Computed values

| Compound | Symmetry | System | Method | Remark | Result |
|---|---|---|---|---|---|
| GeSi3 | P2/m | -2.4% biaxial strain in the (100) plane | r2SCAN | - | lowest q = 0 optical phonon frequency ν_opt (minus sign if imaginary) 86.39 1/cm |
| HfZrNbN3 | #156 | - | PET-MAD-S 1.6 (machine-learned potential) | - | VRH shear modulus G 113.1 GPa; VRH Young's modulus 290.0 GPa; elastic stiffness constant C11 363.1 GPa; elastic stiffness constant C12 131.6 GPa; elastic stiffness constant C13 169.6 GPa; elastic stiffness constant C33 325.8 GPa |
| Ru5Pt | #59 | (001) biaxial strain, ε∥ = +1.5%, ε⊥ = 0 | SCAN | - | density of states within about 0.4 eV of the Fermi energy 0.945 states/eV per atom |
| Co3Pd | #166 | - | EAM (force field) | without LO-TO splitting | highest Γ-point phonon frequency 295 1/cm |